PET-OMat-S (machine-learned potential) gives Zn2Cd3S4Te [I-4m2] a volume of 25.4 Å³ per atom.